Computed values

According to DFT (PBE), AuIn$_{2}$ (P4/nmm) (remark: doubtful) has an electronic DOS in a window of about ±0.4 eV centered on the Fermi energy of 0.374 states/eV per atom.
At the vdW-DF2 level, a substitutional Co impurity at the Pd site (CoPd) in PdSe$_{2}$ (palladium diselenide) (Pa$\bar{3}$) (doped with 12.5% cobalt) shows an electronic DOS in a window of about ±0.4 eV centered on the Fermi energy of 0.660 states/eV per atom.